Computed values

[PET-OMat-S (machine-learned potential)] intermetallic Bi2CuSn (#12), at 0.5 GPa (remark: doubtful: it relaxed to a cell whose proportions differ from the given one's by over 8%): mean atomic volume = 26.4 A^3/atom
[GGA-PBE] HgZnTe2 (P3m1), +0.75% biaxial strain in the (0001) plane: mean atomic volume = 33.5 A^3/atom